| crystal | symmetry | theory | 450 nm reflectance [%] | 550 nm reflectance [%] | 633 nm reflectance [%] | 650 nm reflectance [%] |
|---|---|---|---|---|---|---|
| Ba₂Bi₃CaPd₄ | P-4m2 | r2SCAN+rVV10 | 40 | 37 | 49 | 49 |